[LDA] La2AgAuO4 (P-1): calculated smallest direct gap = 1.714 eV
[PBEsol+DMFT] Co3Ni (P4/mmm): maximum dynamically screened moment of a d shell in the paramagnetic state = 1.287 μ_B, largest instantaneous d-shell magnetic moment = 1.734 μ_B, quasiparticle mass enhancement 1/Z = 3.523
[PET-OMat-S (machine-learned potential)] Hf3Y2N4 (P-3m1): volume = 14 A^3/atom
[PET-MAD-S 1.6 (machine-learned potential)] La4RhCu3 (Pmm2): lowest q = 0 optical phonon frequency ν_opt (minus sign if imaginary) = 10.49 1/cm
[SevenNet-l3i5 (machine-learned potential)] Nb2Ni2Zn3 (C2/m): volume = 14 A^3/atom
[PBEsol] AlCuAgTi (F-43m): volume = 15 A^3/atom
[LDA] Ta2PtTe6 (C2/m): volume = 25 A^3/atom
[r²SCAN+rVV10] PtTi2S6 (C2/m), 6 GPa (remark: doubtful: the gap is so narrow that the bands may be crossed or inverted): calculated smallest direct gap = 0.108 eV
[HSE06] anatase TiO2 (I41/amd), +2.25% shear strain between [001] and [110] (remark: doubtful): hole eff. mass (directional harmonic avg.) = 1.416 mₑ; vs measured: unstrained TiO2 (anatase, I41/amd): hole mass 0.8 m_e
[PBEsol] In2IrBa (Cmcm), 3 GPa: average DOS within approximately ±0.2 eV of the Fermi level = 0.423 states/eV per atom
[SevenNet-0 (machine-learned potential)] Li2CdGeSe2Te2 (Fmm2): formation energy per atom = -0.6 eV per atom
[PBEsol] CoFeVTi (F-43m), +1.6% biaxial strain in (001), no Poisson relaxation: total magnetic moment per atom = 0.4 Bohr magnetons per atom
[SCAN] ScInO3 (R-3): calculated smallest direct gap = 3.632 eV
[HSE06] Zn6S2Te3Se (P1), 4 GPa: longest S bond length in the first coordination shell = 2.353 Å, relative volume change = -5.893 %
[HSE06] Zn4SSe3 (Pc): calculated electronic band gap = 2.5 eV
[HSE06] Al2Ga5P3Sb4 (R3m), +3% biaxial strain in (0001), no Poisson relaxation: calculated electronic band gap = 0.0 eV
[r²SCAN+SOC] TiTa2SiC4 (P3m1): average DOS within approximately ±0.2 eV of the Fermi level = 0.453 states/eV per atom
[vdW-DF-cx] Sn2AgCa (P4/nmm): formation energy per atom = -0.4 eV per atom
[r2SCAN] Ni2Ir2Ge3Si (Pm), +3% equibiaxial strain in (010): a = 5.402 Å, unit-cell parameter b = 3.424 Å, c = 6.328 Å, ρ = 10.61 g/cc, ⟨d_NN⟩ = 2.411 Å, shortest Si nearest-neighbour distance = 2.389 Å
[PBEsol] MnLaSi2 (Cmcm): bulk modulus K = 116 GPa
[rVV10] CdI2-type nickel(IV) oxide, uniaxially strained by +1.5% along [0001] (remark: doubtful: it relaxed to a cell whose proportions differ from the given one's by over 8%): hole eff. mass (directional harmonic avg.) = 3.358 mₑ, energy difference ΔE with respect to the unstrained lattice = 0.305 meV atom⁻¹, uniaxial normal stress (compression negative) = 0.628 GPa
[BEEF-vdW] IrFeMg (Imma), parallel spins: calculated electronic band gap = 0.0 eV
[WC] AlAgSiTe4 (I-4), uniaxially strained by +2.4% along [001]: calculated electronic band gap = 1.2 eV
[PBE0] Al2SbAs (R-3m): volume = 27 A^3/atom